AuAl₂ (Fm3̄m, cubic) by PBEsol on r2SCAN geometries => E_form -0.45 eV atom⁻¹; vs measured: formation enthalpy = -30.2 kcal/mol (298 K)